Simulation summary

We ran r2SCAN meta-GGA on a Zn atom (bonded to 4 O; 3.52 Å from the defect) at an O vacancy (charge +2; the missing O was bonded to 1 In, 1 Ga and 1 Zn; nearest metals Zn at 1.7 Å, In at 2.3 Å, Ga at 2.3 Å, Ga at 3.3 Å and Zn at 3.5 Å) in low-density amorphous structure of InGaZnO4 at 4.75 grams per cubic centimetre (remark: not checked against measurements; a learned potential made the glass; without the cell's charged background, about 0.2 eV higher per unit of positive charge; with the core hole its sign may differ) and found that its initial-state contribution to the Zn 1s binding energy shift from the average over Zn atoms in the defect-free film is 0.61 eV and its defect-induced initial-state shift in the Zn 1s binding energy of the same atom is 0.18 eV.